Na₂NpSbTe₄ (space group P2/m, no. 10) / r2SCAN+rVV10 / DOS effective mass m_d* of the conduction band 0.44 mₑ / effective density of states in the conduction band at 300 K 7.3e+18 per cm³ / energy difference from the first conduction band to the next with the same spin 0.00 eV / effective mass (holes) 1.5 mₑ / valence-band density-of-states effective mass 2.3 mₑ / 300 K effective density of valence-band states N_V 9e+19 per cm³